DFT results

tetragonal GaSn2Sb (space group I-42d, no. 122)
functional: BEEF-vdW
electronic DOS in a window of about ±0.4 eV centered on the Fermi energy: 0.098 states/eV per atom

trigonal CoAg (space group P-3m1, no. 164), substitutional nickel impurity at the cobalt site (Ni_Co) (3-fold site), 25% Ni
functional: r²SCAN
electronic DOS in a window of about ±0.4 eV centered on the Fermi energy: 0.717 states/eV per atom
spin polarization around the Fermi energy: -62.64 %
total magnetic moment per cell: 6.437 μ_B
largest local magnetic moment (spin contribution): 2.028 μ_B

monoclinic Ge4Si11C (space group Pm, no. 6), substitutional gallium impurity at the silicon site (Ga_Si) (site 9 of 11), 1 in 22
functional: optB88-vdW
electronic DOS in a window of about ±0.4 eV centered on the Fermi energy: 0.138 states/eV per atom

orthorhombic MoAlB4 (space group Immm, no. 71)
functional: SCAN+rVV10
electronic DOS in a window of about ±0.4 eV centered on the Fermi energy: 0.259 states/eV per atom